DFT results

Within r²SCAN, CsRb2Ir3S6 (Cm, no. 8) (biaxial ε∥ = -1%, (001) plane) is found to have an energy relative to the unstrained cell of 2.604 meV/atom and a mean in-plane stress, positive in tension of -1.942 GPa.

Within PET-MAD-S 1.6 (machine-learned potential), trimagnesium dinitride (P63/mmc, no. 194) (biaxial ε∥ = +1%, (0001) plane) is found to have an energy relative to the unstrained cell of 2.308 meV/atom and a mean in-plane stress, positive in tension of 2.921 GPa.

Within PET-OMAD-S+D3(BJ) (machine-learned potential), MgBi4O8 (P-1) (+1% biaxial strain in the (001) plane) is found to have an energy relative to the unstrained cell of 1.654 meV/atom and a mean in-plane stress, positive in tension of 1.757 GPa.

Within SevenNet-l3i5+D3(BJ) (machine-learned potential), Cd3Hg2S5 (R3m, no. 160) (uniaxially strained by -2% along [0001]) is found to have an energy relative to the unstrained cell of 1.597 meV/atom and a uniaxial stress, positive in tension of -0.963 GPa.